First-principles data

Mg2Sc2Si2O (I4/mmm)
functional: GGA-PBEsol
elastic constant C33: 141.0 GPa
elastic constant C44: 36.85 GPa
polycrystalline Poisson's ratio ν (Hill average): 0.255
isotropic aggregate VP: 7.401 km s⁻¹
transverse acoustic velocity vT in polycrystalline form: 4.245 km s⁻¹
elastic-constant Debye temperature TD: 538.5 K